Computed values

the C-for-Si substitution at plane 4, site 1 (4-fold coordinated by Si) in a-Ti₀.₅₀Si₀.₅₀-on-Si contact sample 11 was studied in PET-MAD (a learned potential, unrelaxed), where its segregation energy relative to the bulk equals -0.141 eV.
the As impurity occupying Si site 4 in layer 1 of an amorphous Ti₀.₅₀Si₀.₅₀ contact to Si (3 Ti and 3 Si neighbors, wide sample 1) was studied in PET-MAD (a learned potential, unrelaxed), where its segregation energy relative to the bulk equals -0.0403 eV.
the sulfur dopant replacing germanium at site 2 of atomic plane 1 (coordinated by 2 Ge and 2 Si) at the interface between Si₀.₅Ge₀.₅ and amorphous Ti₀.₅₀(Si,Ge)0.50, sample 7 was studied in r2SCAN (VASP, relaxed), where its segregation energy relative to the bulk equals -0.834 eV, its ΔΦBn equals -0.423 eV and its ΔV on dopant incorporation equals 2.77 Å3.
Ga substituting for Ge in the film of an amorphous Ti₀.₅₀(Si,Ge)0.50 contact on Si₀.₅Ge₀.₅ (site 1, 5 Ti and 1 Ge neighbors, sample 13) was studied in a tunnelling model on r2SCAN (VASP, relaxed), where its log10 of the specific contact resistance in Ω cm² equals -8.90.
Within r2SCAN (our DFT code, on a learned potential's structure), a Σ3(112) boundary in molybdenum containing an interstitial carbon impurity at site 1 is found to have a specific resistance AR of 1.045 fΩ m².
Within r2SCAN, the C-segregated Σ5(210) GB of Cu (2-fold cell, interstitial position 1) is found to have an E_seg per defect of -0.894 eV, a grain boundary energy of 0.507 J m⁻², an excess volume of 0.447 Å and a specific resistance AR of 0.4033 fΩ m².
Within ωB97M-V (Psi4, def2-TZVPD), the insertion of SnCl(PH2) into H3Sn-NH2 is found to have an E(separated reactants) − E(complex) of 104.40 kJ/mol, an insertion barrier height of -2.82 kJ/mol and an E(products) − E(reactants) of -87.78 kJ/mol.
an elementary hydrogen diffusion step from O to O past Sc occupying the Si(IV) position in noncrystalline SiO₂ at an applied strain of +5.0% (structural model A, site 12, Si-O-Si bridges of 123° and 154°) was studied in PET-MAD (a learned potential), where its ΔE of the hop equals 0.623 eV and its migration energy barrier equals 0.794 eV.